Calculated properties

| crystal | space group | case | method | cleaving energy [J m⁻²] |
|---|---|---|---|---|
| antimony telluride (Sb₂Te₃) | Pnma | freestanding sheet, 1L | PBE+D3(BJ) | 0.46 |
| FeMnSeTe | Pmm2 | freestanding sheet, 2L | PBE+D3(BJ) | 0.64 |